Simulation summary

| Crystal | Symmetry | Method | Result |
|---|---|---|---|
| BiRhTe | Pmn21 | r2SCAN | field gradient Vzz (Bi) 70.0 ×10²¹ V/m²; field gradient's asymmetry (Bi) 0.19; quadrupole coupling size (Bi) 714 MHz; highest NQR line (Bi) 119 MHz; field gradient Vzz (Rh) -1.50 ×10²¹ V/m²; field gradient's asymmetry (Rh) 0.35 |
| Na4NiSeO6 | C2 | r²SCAN+U | field gradient Vzz (Ni) 1.07 ×10²¹ V/m²; field gradient's asymmetry (Ni) 0.34; quadrupole coupling size (Ni) 4.20 MHz; highest NQR line (Ni) 2.14 MHz; field gradient Vzz (Se) -1.83 ×10²¹ V/m²; field gradient's asymmetry (Se) 0.31 |
| BaAuGa2Ge | P4mm | r2SCAN | field gradient Vzz (Ge) -9.54 ×10²¹ V/m²; field gradient's asymmetry (Ge) 0.06; quadrupole coupling size (Ge) 45.2 MHz; highest NQR line (Ge) 7.54 MHz |
| YIn2SnSe4 | P2/m | r²SCAN+rVV10 | field gradient Vzz (Y) 1.59 ×10²¹ V/m²; field gradient's asymmetry (Y) 0.74; field gradient Vzz (Sn) 1.93 ×10²¹ V/m²; field gradient's asymmetry (Sn) 0.41 |